| crystal | space group | functional | E_f [eV per atom] |
|---|---|---|---|
| Bi₁₄O₃₄S₅ | #5 | r2SCAN+rVV10 | -1.5 |